Simulation summary

According to a learned potential, Reuss's bound at 300 K, on a structure that the potential relaxed and DFT didn't, LuYCo4 (F-43m, cubic) has a Reuss bulk modulus at 300 K by a learned potential of 109.9 GPa.